r2SCAN meta-GGA gives La₂AuSn₃ [No. 69] an ε_2 at 3 eV excluding the intraband (Drude) term of 15 and an ε_2 at 5 eV excluding the intraband (Drude) term of 7.6.
r2SCAN meta-GGA predicts that Ba₂IrPt₃Ge₄ [No. 115] has a plasma frequency of 3.75 eV, an rms Fermi velocity ⟨v_F²⟩^(1/2) of 4.86 ×10⁵ m/s, a ρλ of 18.0 ×10⁻¹⁶ Ω m², a ħω_p,min of 1.55 eV, a largest principal plasma frequency of 4.46 eV and a ρλ product along the best axis of 12.8 ×10⁻¹⁶ Ω m².
HSE06 hybrid DFT predicts that FrSeO₂Cl [No. 11] has a calculated E_g of 3.12 eV.
r2SCAN meta-GGA predicts that Co₃MnS₄ [No. 215] has a conduction-band effective mass of 0.91 mₑ.
r2SCAN+rVV10 gives RaPH [No. 160] a m_h* (ab plane) of 0.56 mₑ and an effective hole mass along the crystallographic c axis of 0.64 mₑ.
r2SCAN meta-GGA gives Rb₄KCd₃F₁₂ [No. 229] a Fermi-level density of states of 0.29 per eV per atom.
r2SCAN+rVV10 gives C5H3BrN2S [P21/c] a valence-band separation E_v1 − E_v2 of 0.00 eV.
r2SCAN+rVV10 gives Ag2MnSbSe4 [Pmn21] a 5p orbital population per Sb atom (occupied states) of 2.5, a 4p orbital population per Se atom (occupied states) of 4.7 and a mean energy of the filled selenium 4p states measured from the Fermi level of -3.21 eV.